{"formula": "K3Cd2SbO6", "sg": "C2/m", "case": "N on O's site, site 4i at 0.27 0 0.69", "xc": "DD-RSH-CAM", "transition level above valence band (+1/0) [eV]": 2.24, "transition level below conduction band (+1/0) [eV]": 2.66, "transition level above valence band (0/-1) [eV]": 3.35, "transition level below conduction band (0/-1) [eV]": 1.56}
{"formula": "monoclinic Ga₂O₃", "case": "Oᵢ defect", "xc": "r2SCAN with HSE06 band edges", "remark": "further charges may be stable", "emission width at 300 K (electron capture at charge +1) [eV]": 0.78}
{"formula": "wurtzite BP", "case": "Pᵢ defect", "xc": "r2SCAN with HSE06 band edges", "zero phonon line (electron capture at charge 0) [eV]": 0.86, "relaxation energy (electron capture at charge 0) [eV]": 0.59, "mean phonon energy (electron capture at charge 0) [meV]": 36, "lower bound on the Huang Rhys factor (electron capture at charge 0)": 16.3, "classical barrier to nonradiative capture (electron capture at charge 0) [eV]": 0.03}
{"formula": "scheelite-type SrCrO₄", "case": "N_O defect", "xc": "r2SCAN with HSE06 band edges", "remark": "further charges may be stable", "zero phonon line (hole capture at charge -1) [eV]": 2.17, "relaxation energy (hole capture at charge -1) [eV]": 0.95, "mean phonon energy (hole capture at charge -1) [meV]": 57, "lower bound on the Huang Rhys factor (hole capture at charge -1)": 16.8, "classical barrier to nonradiative capture (hole capture at charge -1) [eV]": 0.39, "emission peak if radiative (hole capture at charge -1) [eV]": 1.22}
{"formula": "Cu2HgSiSe2S2", "sg": "Fmm2", "case": "Cu vacancy", "xc": "HSE06", "transition level above valence band (0/-1) [eV]": 0.04, "transition level below conduction band (0/-1) [eV]": 1.28}
{"formula": "SrCa₄O₅(312̄)", "sg": "No. 12", "case": "SrCa₄O₅-terminated, with SrCa₄O₅ beneath, from the bulk band edges", "xc": "HSE06", "ionization energy [eV]": 4.84}
{"formula": "CaYAu₂Ga₄", "sg": "No. 38", "xc": "r2SCAN", "formation energy [eV/atom]": -0.68}
{"formula": "Mn5Si3-type Zr5Si3", "sg": "P63/mcm", "case": "(10-11) surface, ending in 2 Zr over Si", "xc": "r2SCAN", "work function [eV]": 3.27}
{"formula": "CuIn0.875B0.125S2", "sg": "I-42d", "case": "random alloy", "xc": "r2SCAN", "formation energy [eV/atom]": -0.59}
{"formula": "Ba1.5Sr0.5SiO4", "sg": "Pnma", "case": "random alloy", "xc": "r2SCAN", "formation energy [eV/atom]": -3.26}
{"formula": "orthorhombic WO₃", "sg": "No. 60", "case": "Cuᵢ defect", "xc": "HSE06", "transition level above valence band (+3/+2) [eV]": 0.36, "transition level below conduction band (+3/+2) [eV]": 2.52, "transition level above valence band (+2/+1) [eV]": 2.52, "transition level below conduction band (+2/+1) [eV]": 0.36, "transition level above valence band (+1/0) [eV]": 2.88, "transition level below conduction band (+1/0) [eV]": 0.00}
{"formula": "Cr₄GeTe₈(110)", "sg": "No. 216", "case": "CrTe₂-terminated, with Cr₂GeTe₄ beneath", "xc": "r2SCAN+rVV10", "work function [eV]": 5.12}
{"formula": "ThAu(010)", "sg": "No. 63", "case": "Th-terminated, with Au beneath", "xc": "r2SCAN", "surface energy [J/m2]": 1.00}
{"formula": "Cu₂C₃N₃H₅I₂(1̄11)", "sg": "No. 2", "case": "HI-terminated, with H beneath, from the bulk band edges", "xc": "r2SCAN+rVV10", "ionization energy [eV]": 4.92}
{"formula": "Ca₅Al₂Sb₆", "sg": "No. 55", "case": "V_Sb defect, 4h site at (0.02, 0.4, 0.5)", "xc": "r2SCAN+rVV10 with HSE06 band edges", "transition level above valence band (+1/0) [eV]": 0.29, "transition level below conduction band (+1/0) [eV]": 0.34, "transition level above valence band (0/-1) [eV]": 0.49, "transition level below conduction band (0/-1) [eV]": 0.14}
{"formula": "IO₂F(101)", "sg": "No. 19", "case": "F-terminated, with O beneath, from the bulk band edges", "xc": "r2SCAN+rVV10", "electron affinity [eV]": 4.30}